Computed values

| crystal | space group | method | atomic volume [Å^3/atom] |
|---|---|---|---|
| Sc2Ni2Si | Immm, no. 71 | DFT (r2SCAN) | 15.3 |
| NdPaO4 | R-3m, no. 166 | DFT (r2SCAN) | 13.8 |